At the HSE06@PBE level, the (001) surface of MgC2 [I4/mmm] (5.6 Å film) shows a CBM depth below vacuum of 3.17 eV.